DFT results

When the reaction Ru(EtCp)2* → Ru(cyclo[C(CH2CH3)CCHCHCH])(EtCp)* + H* on Ru(10-15) precovered with 1.2 (EtCp) per nm² (1.69 nm² cell) is calculated with harmonic transition-state theory on rev-vdW-DF2 (remark: this method missed its lab check on clean surfaces' barriers; may be too fast, as any rise to the separated fragments isn't counted), the log10 of the reactive uptake coefficient at 300 °C, excluding site blocking by the layer is 0.0.
We ran harmonic transition-state theory on r2SCAN+rVV10//rev-vdW-DF2 on the reaction MoCp(CO)2(NO)* → MoCp(CO)2* + NO* on Mo(110) precovered with 9.1 CO per nm² (lateral cell area: 1.75 nm²) (remark: the same calculation in rev-vdW-DF2 missed its lab check on clean surfaces' barriers; the barrier may be too high, as the path starts above the reactants' lowest state; the saddle has no imaginary mode on a rigid slab; a lower path, on which other bonds change too, may exist; any barrier to entering the layer is left out; may be too fast, as any rise to the separated fragments isn't counted) and found that its log10 of the reactive uptake coefficient at 300 °C, excluding site blocking by the layer is 0.0.